r²SCAN on HSE06 geometries gives Rh on Ga's site in wurtzite GaN in P63mc (charge -1, spin 3/2, about C3v symmetry, nucleus: Ga with 4 N at 1.93 to 1.95 Å, 6.38 Å from the atom with the most spin, mean of 6 alike) (remark: the sign means little, as η is near 1) a ⁶⁹Ga quadrupole coupling constant of -3.81 MHz. DD-PBE0 on HSE06 geometries predicts that a pair made of calcium on the gallium site and germanium on the gallium site in monoclinic gallium oxide (charge +1, spin 1/2, on the Ga site with 4 O at a mean 1.84 Å and the Ga site with 6 O at a mean 2.00 Å, about C1 symmetry, nucleus: Ga with 6 O at 1.93 to 2.07 Å, 2.07 Å from the atom with the most spin) has a ⁶⁹Ga quadrupole coupling constant of 15.1 MHz and an integrated spin magnetization in the atom's Voronoi volume of -0.005 electrons.